First-principles data

We ran r2SCAN on ScHf2Ga3 (space group Imm2) and found that its bulk modulus B is 114 GPa.

When Cu2CdGeTe3Se (space group Cm) is calculated with r2SCAN+rVV10, the bulk modulus B is 57 GPa.

We ran r2SCAN on arsenopyrite-type RuSbTe and found that its bulk modulus B is 118 GPa.

We ran r2SCAN+rVV10 on BaCu (space group Cmcm) and found that its bulk modulus B is 15 GPa.